compound  space group  case  functional  remark  result
orthorhombic ScSCl  Pmmn  atomically thin sheet, layer count 1  TPSS  -  hole mass (harmonic mean over directions) 0.451 m_e
rhombohedral RhTeBr  R3m  -  r2SCAN+rVV10  -  hole mass (harmonic mean over directions) 1.554 m_e; shear modulus (Hill average) 17.23 GPa; Young's modulus (Hill average) 44.22 GPa; elastic constant C11 95.63 GPa; elastic constant C12 37.06 GPa; elastic constant C13 14.38 GPa
monoclinic TeSe2  C2  atomically thin sheet, 5L  SCAN+rVV10  -  hole mass (harmonic mean over directions) 0.291 m_e
monoclinic Ba2S5O  C2  -  GGA-PBEsol  doubtful: it relaxed to a cell whose proportions differ from the given one's by over 8%  hole mass (harmonic mean over directions) 0.792 m_e; highest zone-centre vibration of the computed cell 631.1 cm⁻¹; energy of mixing from BaO3 and BaS3 in the Aea2 structure 88.71 meV/atom
monoclinic Ag2MgSiTeS3  Cm  -  HSE  -  hole mass (harmonic mean over directions) 0.778 m_e
monoclinic RhInNa2Se4  P2/m  -  r²SCAN  doubtful  hole mass (harmonic mean over directions) 0.686 m_e
rhombohedral SnZn2GeO6  R3  -  HSE  -  hole mass (harmonic mean over directions) 3.306 m_e; energy of mixing from ZnSnO3 and ZnGeO3 in the R3c structure 3.890 meV/atom
Cs2K2Na4TeSe3  Pm  -  r²SCAN  doubtful  hole mass (harmonic mean over directions) 1.206 m_e
orthorhombic Hg2MgS3  Cmc2_1  -  GGA-PBEsol  -  hole mass (harmonic mean over directions) 0.301 m_e
rhombohedral Ir4As4Te3Se  R3  -  HLE16  -  hole mass (harmonic mean over directions) 0.335 m_e; median energy of the optical transitions 2.747 eV
orthorhombic PdBa2Te  Imma  -  r²SCAN  -  hole mass (harmonic mean over directions) 0.408 m_e
monoclinic Al4InP2Sb3  Cm  -  optB88-vdW  -  hole mass (harmonic mean over directions) 0.345 m_e
rhombohedral Ga2LuLaO6  R32  -  GGA-PBEsol  doubtful  hole mass (harmonic mean over directions) 1.702 m_e
monoclinic ordered In0.25Ga0.75Se  Cm  atomically thin sheet, 2L  r2SCAN+D3(BJ)  -  hole mass (harmonic mean over directions) 3.185 m_e
Sr2HfTiO6  I4/m  -  r²SCAN  doubtful  hole mass (harmonic mean over directions) 1.749 m_e
triclinic Al2Te2BrI  P1  -  r2SCAN+D3(BJ)  -  hole mass (harmonic mean over directions) 0.676 m_e
CdI2-type SiS2  P-3m1  atomically thin sheet, 3L  HSE06+D3  doubtful: two programs disagree under rVV10  hole mass (harmonic mean over directions) 0.316 m_e
ScGeTaO6  P42nm  -  GGA-PBEsol  -  hole mass (harmonic mean over directions) 1.908 m_e; shear modulus (Hill average) 107.1 GPa; Young's modulus (Hill average) 275.4 GPa; elastic constant C11 279.9 GPa; elastic constant C12 180.1 GPa
Ga3AlIn4S6Se2  -  atomically thin sheet  r²SCAN  doubtful  hole mass (harmonic mean over directions) 3.569 m_e
tetragonal BiMgBaF  P4/nmm  -  r²SCAN  doubtful  hole mass (harmonic mean over directions) 0.395 m_e
Hf3Zr2S2Se8  Cm  -  rVV10  -  hole mass (harmonic mean over directions) 0.504 m_e
orthorhombic Cs4H2FBr  Pmmm  -  HSEsol  doubtful  hole mass (harmonic mean over directions) 0.851 m_e
rhombohedral Te2As2S  R-3m  -  MS-PBEl  doubtful  hole mass (harmonic mean over directions) 0.308 m_e
monoclinic Y4N2STe2  C2/m  -  MS1  -  hole mass (harmonic mean over directions) 0.382 m_e